Formula	Space group	Case	Theory	Remark	Result
SrTaNiAs2	I-4m2	-	MACE-MPA-0 (machine-learned potential)	-	bulk modulus 71 GPa
CrAs₂	Pnn2	-	PBEsol	-	volume per atom 17 Å^3/atom
Sn₉Si₇	P3m1	pressure: 6 GPa	PBEsol	-	volume per atom 25 Å^3/atom
In₃ScS₆	R3̄	(101̄0) plane strained biaxially by -0.5%	PBEsol	doubtful	m_h* (harmonic average over directions) 0.859 mₑ
Cd₃MgS₂TeSe	Pm	keeping the MgZn₃S₂TeSe lattice	r2SCAN	-	m_e* 0.18 mₑ
Fe₃S₄	R3̄m	keeping the Bi₃S₄ lattice	PBEsol+DMFT	-	largest screened d-shell local moment in the paramagnetic phase 2.589 Bohr magnetons; largest equal-time local magnetic moment of any d shell 2.859 Bohr magnetons
AuZrSb	Pnma	-	PBEsol	-	formation energy per atom -0.5 eV per atom
In2Al2NAs3	Pmm2	+1% uniaxial strain along [001]	r2SCAN	-	electronic DOS in a window of about ±0.2 eV centered on the Fermi energy 0.021 states/eV per atom; strain energy 0.370 meV per atom; uniaxial normal stress (compression negative) 0.621 GPa
Al₂CuTi₂	I4mm	-	LDA	-	electronic DOS in a window of about ±0.2 eV centered on the Fermi energy 0.680 states/eV per atom
V₃CuO₈	C2/m	biaxially strained by +1% in the (010) plane, cell otherwise fixed	PBEsol	doubtful	strain energy 0.755 meV per atom; average in-plane stress (tensile positive) 0.975 GPa
Zn₄Fe₃Ru	P4/mmm	-	vdW-DF2	-	electronic DOS in a window of about ±0.2 eV centered on the Fermi energy 0.831 states/eV per atom; near-E_F spin polarization -59.12 %; maximum site-projected spin moment 2.466 Bohr magnetons
Cu₂W₃Ta	Cmmm	+3% strain along the [010] axis, no transverse cell relaxation	r2SCAN	-	average distance from each atom to its closest neighbor 2.661 Å; shortest Cu–neighbor distance in the first coordination shell 2.633 Å; maximum distance from Cu to its first-shell neighbors 3.255 Å
Sn₃Cu₇Pd₂	Imm2	-	r2SCAN+rVV10	-	volume per atom 14 Å^3/atom
LaIr2GeSi	I4mm	-	PET-OMat-S (machine-learned potential)	-	formation energy per atom -0.9 eV per atom
RuTiP₂O₈	Amm2	-	r2SCAN	-	volume per atom 15 Å^3/atom
NiWP	P6̄2m	under uniaxial strain of -2.4% in the [0001] direction	MACE-MPA-0 (machine-learned potential)	-	strain energy 2.851 meV per atom; uniaxial normal stress (compression negative) -2.922 GPa
ZnMn₃Ge₂	P6/mmm	keeping the Mn₃SnGe₂ lattice	r2SCAN	doubtful	orbital magnetic moment of the most magnetic element 0.004 Bohr magnetons
SnPb₃S₄	Pmm2	under uniaxial strain of +1.2% in the [010] direction	rev-vdW-DF2	-	unit-cell edge length a 4.235 Å; b-axis lattice constant 8.314 Å; lattice constant c 5.962 Å; calculated density 6.869 g/cm³; average distance from each atom to its closest neighbor 2.883 Å; shortest Sn–neighbor distance in the first coordination shell 2.721 Å
RbCoF3	P4/mmm	on the lattice of KCoF3	SCAN	-	net spin moment 0.0 μ_B/atom
CaAg₂SiSSe₃	Cm	-	HSE06	-	calculated lowest direct bandgap 2.538 eV; m_h* (harmonic average over directions) 0.590 mₑ
SnAl₂MgO₆	P3̄m1	-	LAK	-	calculated lowest direct bandgap 0.729 eV
PtCoTi₆	I4/mmm	-	PET-OMat-S (machine-learned potential)	-	wavenumber of the lowest-lying optical phonon at the Brillouin zone centre (negative if imaginary) 98.43 cm^-1
NbMoF6	P4/mmm	-	MS-B86bl	-	electronic DOS in a window of about ±0.2 eV centered on the Fermi energy 0.274 states/eV per atom; near-E_F spin polarization -100 %; maximum site-projected spin moment 2.501 Bohr magnetons
Ta5CoRu5Pt	Imm2	-	SevenNet-l3i5 (machine-learned potential)	-	bulk modulus 251 GPa